r2SCAN+rVV10 run on isolated slab with 5 metal-atom layers built from bulk antipolar Pbca Hf0.5Zr0.5O2 in the (211) orientation, indexed on a 10.0 × 5.2 × 5.1 Å cell, Hf and Zr in alternate planes, at +3% biaxial strain, bare (remark: this method missed its lab check; it may have no barrier to the lower form; only metastable) finished: change from the bulk in the spacing between cation layers 1 and 2 (counted from the face with the higher vacuum level) = -0.3 %, change from the bulk in the spacing between cation layers 2 and 3 (counted from the face with the higher vacuum level) = -1.7 %, change from the bulk in the spacing between cation layers 3 and 4 (counted from the face with the higher vacuum level) = -1.7 %, change from the bulk in the spacing between cation layers 4 and 5 (counted from the face with the higher vacuum level) = -0.2 %
r2SCAN+rVV10 run on a free-standing (01-11) film of 6 cation layers cut from hexagonal (P-3m1) La2O3, indexed on a 3.9 × 3.9 × 6.1 Å cell, 2×1 cell, with 8 H2O taken up on each face per 55 Å² cell (remark: not checked against measurements) finished: change from the bulk in the spacing between cation layers 1 and 2 (counted from the surface, mean of both faces) = 4.2 %, change from the bulk in the spacing between cation layers 2 and 3 (counted from the surface, mean of both faces) = 2.1 %, change from the bulk in the spacing between cation layers 3 and 4 (counted from the surface, mean of both faces) = 0.5 %